SevenNet-l3i5 (machine-learned potential) gives GeNi2SiTi2 in Pmn2_1 a formation energy of -0.79 eV/atom.

DFT (PBEsol) predicts that the (010) surface of orthorhombic Cu2GeSe3 in Imm2 (11.9 Å film) has a work function of 4.47 eV.

HSE06@PBE gives GeSi(100) in Pmma (9.9 Å film with H-terminated surfaces) an ionization potential (IP) of 4.88 eV.

DFT (r2SCAN) predicts that L10 CuNi(110) (10.5-Å-thick slab) has a work function of 4.86 eV.